Computed values

compound, symmetry, theory, energy of formation [eV per atom]
IrBiTe, Pca2₁, r²SCAN, -0.28